orthorhombic Zn4Sb2Te3 (P21212), (0 1 5) facet by r²SCAN+rVV10 (remark: may be polar) => E_surf 0.48 J m⁻²